First-principles data

water-solvated [Pd(OH)4(H2O)2] complex, octahedral, S = 0 / B3LYP-D4/C-PCM with 12 explicit outer waters / average Pd–OH bond length 1.979 Å / mean Pd–O(water) bond distance 2.084 Å / ⟨nHB⟩ donated to outer-shell waters 7 / mean number of H-bonds accepted by the solute from the outer waters 6.7